DFT results

| compound | space group | system | method | result |
|---|---|---|---|---|
| orthorhombic PtPdSi2 | Pmc21 | - | DFT (PBE) | V/N 15.2 Å3/atom |
| monoclinic Nb3ZrCN3 | Pm | (001) biaxial strain, ε = +2.4% | DFT (PBEsol) | length of lattice vector a 5.384 Å; lattice constant b 3.103 Å; lattice parameter c 5.388 Å; ρ_calc 7.824 g/cc; avg. NN distance rNN 2.215 Å; smallest first-neighbour distance of zirconium 2.267 Å |
| tetragonal BaPt2Te3 | P41212 | - | DFT (LDA) | theoretical minimum vertical band gap 0.646 eV |
| Ta4GeC3 | P-43m | - | vdW-DF | density of electronic states g(E) within roughly 0.2 eV on either side of the Fermi level 0.367 states/eV per atom |
| GeSnC2 | P-6m2 | - | r2SCAN+rVV10 | formation energy per atom 1.17 eV per atom |
| tetragonal Fe5B2Si | I4/mcm | (001) biaxial strain, ε = -2.4% | DFT (LDA) | density of electronic states g(E) within roughly 0.4 eV on either side of the Fermi level 0.908 states/eV per atom; spin polarization near the Fermi level -39.94 %; maximum site-projected spin moment 1.799 Bohr magnetons |
| monoclinic YLuTa2O8 | P2 | +2.4% biaxial strain in (010), no Poisson relaxation | SCAN | directionally averaged hole effective mass (harmonic mean) 1.650 m_0 |
| monoclinic MgAlPO5 | P21/c | under +3.38% shear between [010] and [001] | DFT (r2SCAN) | strain energy 2.155 meV per atom; shear component of the stress tensor 1.645 GPa |